Computed values

Hg_Al in Al2AsPO8 in I-4, tetragonal (1 in 4) was studied in DFT-PBEsol, where its mean distance from the doped site to its 4 nearest neighbours equals 2.145 Å and its change in volume per atom equals 1.705 %.
Within r2SCAN+rVV10, LuSc3Au4Sn4 in P-43m is found to have a shear modulus (Hill average) of 52.00 GPa, a Young's modulus (Hill average) of 133.5 GPa, a highest zone-centre vibration of the computed cell of 232.1 cm⁻¹, an energy of mixing from ScAuSn and LuAuSn in the F-43m structure of 2.692 meV/atom, a Poisson's ratio (Hill average) of 0.284 and a longitudinal speed of sound in a polycrystal of 4.232 km/s.
Zn_Mg in periclase (MgO) (1 in 16) was studied in DFT-r2SCAN, where its lattice constant a equals 4.200 Å, its mean distance from the doped site to its 6 nearest neighbours equals 2.127 Å and its change in volume per atom equals 0.384 %.
Within MACE-MPA-0+D3(BJ) (machine-learned potential), neutral Mo_W in WMoSe4 in P-6m2, hexagonal (24-atom cell, from the pure elements) is found to have a formation energy of -0.42 eV.
Cl_O (next to 2 Zr) in Ba2ZrNbO6 in P4/mmm, tetragonal (16.7% Cl) was studied in DFT-PBE, where its density of states within about 0.4 eV of the Fermi level equals 0.347 states/eV per atom.
S_N (site 4 of 4) in α-Si3N4 (1 in 16) was studied in DFT-PBEsol (remark: doubtful: the moment doesn't fit the electron count, so bands are partly filled on this k-mesh), where its net spin moment of the cell equals 0.722 μB and its largest spin moment on one atom equals 0.046 μB.
Within DFT-PBEsol, the (010) facet of BaSrZn2O2S2 in Amm2, orthorhombic (7.7 Å film) is found to have an ionization potential of 4.68 eV.
Sn2S3Se in C2/m, monoclinic was studied in r2SCAN+D3(BJ), where its lattice constant a equals 13.75 Å, its lattice constant b equals 3.703 Å, its lattice constant c equals 12.81 Å, its density equals 4.770 g/cm³, its mean distance to the nearest neighbour equals 2.581 Å and its β of the conventional cell equals 118.2 °.
Within RPBE, N substituting for O (next to 1 Ga and 3 In) in InGaO3 in Cm (16.7% N) is found to have a calculated widest gap near the Fermi level of 0.543 eV and a calculated gap between filled and empty levels of 0.000 eV. When undoped InGaO3 (β-Ga2O3 type, C2/m) is measured, the band gap is 3.3 eV (approximate).
Within DFT-HSE06, a (111) film of SrF2 (about 10 Å thick) is found to have an ionization potential of 9.33 eV.
Within DFT (LDA), Li3Sb in Pm-3m, cubic is found to have a density of states within about 0.4 eV of the Fermi level of 0.415 states/eV per atom.
Within DFT-PBEsol, Mo2As2O in R-3m, rhombohedral is found to have a volume of 19.6 Å³/atom.
Ga_Hf in GeHfO4 in F-43m, cubic (1 in 4) was studied in PET-OMat-S (machine-learned potential), where its substitution energy equals 7.33 eV.
The (100) facet of Si3C2Ge in I-4m2, tetragonal (6.5 Å film) was studied in DFT-PBEsol, where its mean distance to the nearest neighbour equals 1.945 Å, its distance between the film's outermost nuclei equals 5.687 Å and its shortest distance between two atoms equals 1.822 Å.
Neutral V_Ba (site 1 of 3) in Ba3CdF8 in Pm, monoclinic (24-atom cell, from the pure elements) was studied in PW91 (remark: doubtful: it includes the strain energy of another functional's geometry), where its formation energy equals 12.32 eV.
Within DFT-r2SCAN, the (10-10) facet of RuCu2Al6 in P-3m1, trigonal (14.1 Å film) is found to have a density of states within about 0.2 eV of the Fermi level of 0.439 states/eV per atom.
Within HSE06@PBE, the (10-10) surface of 6H-ZnS in P63mc (7.8 Å film) is found to have an ionization potential of 5.88 eV. Measurements on ZnS (phase not stated) find an ionisation energy of 7.5 eV.
Within DFT-PBEsol, the (111) facet of L12 MnPt3 in Pm-3m, cubic (15.6 Å film) is found to have a work function of 5.33 eV.
In_Sn in NaSnN in P6_3mc, hexagonal (1 in 8) was studied in HSE06+D3(BJ), where its calculated widest gap near the Fermi level equals 1.116 eV, its calculated gap between filled and empty levels equals 1.116 eV, its net spin moment of the cell equals 1 μB and its largest spin moment on one atom equals 0.185 μB.
Within PET-MAD-S 1.6 (machine-learned potential), neutral V_Mg in B2 MgRh (32-atom cell, Mg-rich) is found to have a formation energy of 3.55 eV.
Within DFT-PBE, the (110) facet of TiCoCuAl in P4mm, tetragonal (4.0 Å film) is found to have a density of states within about 0.2 eV of the Fermi level of 0.849 states/eV per atom.
The (001) facet of TiGeSi in C2/c, monoclinic (8.6 Å film) was studied in DFT-PBEsol, where its surface energy equals 1.92 J/m2.
Within PBE+D3, neutral V_Si in HP3-SiS2 (30-atom cell, Si-rich) (remark: doubtful: it includes the strain energy of another functional's geometry) is found to have a formation energy of 4.52 eV.
Within DFT-PBE, the (110) facet of C1b MnCoSb (6.2 Å film) is found to have a surface energy of 1.39 J/m2.